Calculated properties

We ran DFT-r2SCAN on Zn4PdO5 (space group P42/mmc) and found that its density is 6.21 g/cm³, its energy above competing phases is 31 meV/atom and its cohesive energy is 3.81 eV/atom.
When BaSb<sub>2</sub> (space group I4/mmm) is calculated with DFT-r2SCAN, the density is 5.54 g/cm³, the energy above competing phases is 136 meV/atom, the cohesive energy is 3.13 eV/atom and the states at Fermi level is 0.28 per eV per atom.